First-principles data

- LaRh2P2 [Fmmm, no. 69], As atom occupying a P lattice site (AsP) (4-fold site), 1 of 12 replaced: HSE06 hybrid DFT electronic density of states near the Fermi level (within about 0.4 eV) 0.292 states/eV per atom
- Pu2Ir3Rh3B4 [P6/mmm, no. 191], Sc atom occupying a Pu lattice site (ScPu) (next to 6 B, 2 Pu and 12 Rh), 1 of 4 replaced: BEEF-vdW electronic density of states near the Fermi level (within about 0.4 eV) 0.964 states/eV per atom, spin polarisation in the vicinity of the Fermi level 60.76 %, net μ_spin per cell 15.26 Bohr magnetons, largest local spin magnetic moment μ_spin 5.108 Bohr magnetons
- V5Ga3 [Fmmm, no. 69], neutral vacancy on the Ga sublattice (v_{Ga}) (10-fold site), 32-atom supercell: DFT-LDA electronic density of states near the Fermi level (within about 0.4 eV) 0.804 states/eV per atom
- Hf3MoN4 [C2/m, no. 12]: DFT (PBEsol) electronic density of states near the Fermi level (within about 0.4 eV) 0.416 states/eV per atom
- SrPd2SnAs [P4/nmm, no. 129], neutral vacancy on the As sublattice (VAs), 30-atom supercell: r2SCAN+rVV10 electronic density of states near the Fermi level (within about 0.4 eV) 0.454 states/eV per atom
- Nb4AuZnC2 [P-6m2, no. 187]: r2SCAN-L electronic density of states near the Fermi level (within about 0.4 eV) 0.492 states/eV per atom
- YbB2 (ytterbium diboride) [P6/mmm, no. 191], C atom occupying a B lattice site (CB), 1 of 36 replaced: HSE06 hybrid DFT electronic density of states near the Fermi level (within about 0.4 eV) 0.470 states/eV per atom
- ScNi4Cu [F-43m, no. 216], neutral vacancy on the Sc sublattice (VSc), 24-atom supercell: MS2 electronic density of states near the Fermi level (within about 0.4 eV) 0.940 states/eV per atom
- La9InAl2 [P4/mmm], Y substituting for La (site 3 of 4), 1 in 18: r2SCAN meta-GGA electronic density of states near the Fermi level (within about 0.4 eV) 1.143 states/eV per atom
- Y2Co2Zn [P4/mbm, no. 127], Ga atom occupying a Zn lattice site (GaZn), 1 of 6 replaced: DFT (PBEsol) electronic density of states near the Fermi level (within about 0.4 eV) 0.937 states/eV per atom, spin polarisation in the vicinity of the Fermi level -1.75 %, net μ_spin per cell 0.560 Bohr magnetons, largest local spin magnetic moment μ_spin 0.340 Bohr magnetons
- Ru6CoRhAl8 [Cmmm]: BEEF-vdW (remark: doubtful) electronic density of states near the Fermi level (within about 0.4 eV) 0.672 states/eV per atom
- As8Se3 [R-3m, no. 166], Cl atom occupying a Se lattice site (ClSe) (6-fold site), 1 of 12 replaced: mBEEF electronic density of states near the Fermi level (within about 0.4 eV) 0.209 states/eV per atom